With DFT (PBEsol), we obtain for Zn3CdS4 (Pm-3m) (remark: doubtful: the cell and its end members may not have kept one structure) a formation energy referenced to the Fm-3m phases of CdS and ZnS of 46.53 meV per atom.